Calculated properties

We ran HSE06 (relaxed in HSE06) on an O vacancy holding one H in amorphous Ga-Zn oxide (Ga:Zn = 5:1) (over 24 sampled electron-trap-capable sites, E$_C$ − E$_F$ = 0 eV) (remark: a learned potential made the glass; not checked against measurements) and found that its share of sites whose stable charge is -1 is 38 %.